rev-vdW-DF2 gives NiCl adsorbed on the mixed aluminum/nickel-terminated (110) face of NiAl already carrying 12.8 aluminum adatoms per square nanometer (0.94 nm² cell) a closest Ni(ads)–Al(surf) contact of 2.34 Å, a closest Cl(ads)–Al(surf) contact of 2.30 Å and an adsorbate Ni–Cl bond length of 2.27 Å.